Computed values

At the PBE0-D3(BJ)/SMD//B3LYP-D4 with no outer waters level, the aqueous conversion of [In(C3H7NO2)(OH)(H2O)4]²⁺ (octahedral, singlet, ligand bound by 1 carboxyl O, protonated at amine N) to [In(C3H6NO2)(H2O)4]²⁺ (octahedral, singlet, ligand bound by 1 amine N and 1 carboxyl O) (balanced by liquid water; ligand, in any protonation state: β-alaninate) (remark: not checked against measurements) shows a standard-state Gibbs free energy change (25 °C) of -1.2 kJ/mol.
At the RPBE//rev-vdW-DF2 level, the reaction CH2CH* → CH2C* + H* on Si-terminated TaSi2(10-12) shows a transition-state energy relative to the adsorbed reactant of 0.94 eV.
According to r²SCAN+rVV10, ZrO2 in the tetragonal P42/nmc structure with Pb replacing 9.38% of the cations, charge-balanced by vacancies on 4.69% of the O sites (fully relaxed, single Zr29Pb3O61 SQS) (remark: the tetragonal cell is distorted, and is tetragonal only on average) has a density of 6.428 g/cm3 and an effective polar phonon wavenumber of 264 1/cm.
At the scalar-relativistic r²SCAN level, the K + K system (two neutral atoms in free space) (lowest-lying state found, unrestricted orbitals) shows a N↑ − N↓ at 0.8 Å separation of 4, a N↑ − N↓ at 0.9 Å separation of 4, a N↑ − N↓ at 1.1 Å separation of 2, a N↑ − N↓ at 1.2 Å separation of 0.00, a N↑ − N↓ at 1.3 Å separation of 0.00 and a N↑ − N↓ at 1.4 Å separation of 0.00.
At the PBEsol on HSE06 geometries level, a vacancy of O next to a vacancy of O in HfO2 [Pca21] (charge +1, spin 1/2, on the O site with 3 Hf at a mean 2.10 Å and the O site with 4 Hf at a mean 2.18 Å, about C1 symmetry, nucleus: Hf with 5 O at 2.03 to 2.22 Å, 3.85 Å from the atom with the most spin) (remark: hardly checked against measurements for such a metal; the electron may be partly the host's own; the orbital term is left out, and may be large; the isotropic part lacks core polarization) shows an isotropic hyperfine coupling constant of ¹⁷⁷Hf of 42.1 MHz and a dipolar ¹⁷⁷Hf hyperfine coupling constant T (A∥ = a_iso + 2T) of 7.37 MHz.
At the transition-state theory on ωB97M-V//r²SCAN+rVV10 level, the reaction Ru(tmm)(CO)3 → Ru(tmm)(CO)2* + CO (Ru(tmm)(CO)3 = tricarbonyl(trimethylenemethane)ruthenium) at a full inhibitor layer of tris(dimethylamino)(methyl)silane (bound by SiMe(NMe2)3 + H* → SiC5H15N2* + C2H7N; 1.4 per nm²) on a-SiO2 (4.1 OH/nm²) (A = 1.45 nm², P = 10 Pa) (remark: not checked against measurements; one patch of a glass that a learned potential made; the slab has a lower form; with estimated vibrations) shows a log₁₀ of the net reaction rate per surface site (s⁻¹) at 150 °C, side reactions ignored of -14.1, a log₁₀ of the net reaction rate per surface site (s⁻¹) at 250 °C, side reactions ignored of -11.8 and a log₁₀ of the net reaction rate per surface site (s⁻¹) at 350 °C, side reactions ignored of -10.1.
According to PBEsol ΔSCF on r²SCAN+rVV10 geometries, a surface O atom (bonded to 3 Ru, and to Si of the adsorbate; 0.4 Å above the adsorbate-free surface's top heavy atom) beside the adsorbed product of the step SiMe3(NMe2) → SiMe3* + NMe2* on Ru(0001)-p(2×2)-O (θ = 1/4, hcp sites) (at a coverage of 0.99/nm²) (remark: its lab check passed, but had no case like this; the product may have lower forms) has an O 1s binding energy (referenced to the Fermi level, calibrated to one measured line) of 531.00 eV.
According to r2SCAN meta-GGA, the v_Zn–v_O center in wurtzite zinc oxide (q = 0) has an average net Bader charge of 2 zinc atoms at a distance of 3.8 Å from the defect centre of 1.28 e, a Q_O (Bader, single atom at r = 3.8 Å from the defect centre) of -1.27 e, an average net Bader charge of 2 zinc atoms at a distance of 4.0 Å from the defect centre of 1.27 e and a Q_O (Bader, single atom at r = 4.1 Å from the defect centre) of -1.27 e.
According to r2SCAN meta-GGA, wurtzite AlN co-doped with Zn (25% of cation sites) and Si (25% of cation sites) (fully relaxed, single Al24Zn12Si12N48 SQS) has a c-axis longitudinal acoustic velocity with piezoelectric stiffening of 10.03 km s⁻¹.
At the HISS level, an N dangling bond (backed by three Ga) with added H near the interface of SiO2 on the polar faces of Al0.25Ga0.75N (1.1 Å from the SiO2/N-face Al0.25Ga0.75N(000-1) interface (interface 2), on the Al0.25Ga0.75N side) (remark: one site in one model; a lower structure may be missing; not checked against measurements) shows a hydrogen binding energy (positive when bound, relative to the free atom) for a charge-conserving reaction at q = 0 of 5.00 eV, a binding energy relative to an isolated H atom (positive if bound) with the Fermi level at the valence band maximum of Al0.25Ga0.75N of 5.00 eV, an energy cost of removing the bound H as a free atom with E_F at mid-gap of Al0.25Ga0.75N of 5.00 eV and a H removal energy referenced to the free atom at E_F = E_v + E_g of Al0.25Ga0.75N (positive if bound) of 2.79 eV.
According to r²SCAN+rVV10, originally adsorbate-free Ge(100) with buckled dimer rows in p(2×2) order, with 3.1 HBr nm⁻² added by adsorption (1.28 nm² supercell) has an average Bader charge on added H atoms coordinated to 1 Ge of -0.26 e and a mean H-Ge bond length for added H bonded to 1 Ge of 1.530 Å.
According to LAK on r²SCAN geometries, a Ga atom (bonded to 5 O at 1.89 to 2.13 Å) in amorphous oxide of Ga and Zn in the atomic ratio 5:1 (sample 1, generated by quenching, no defect introduced) (remark: such values missed their lab check; a learned potential made the glass) has a ⁷¹Ga quadrupole coupling constant (C_Q) of -17.8 MHz.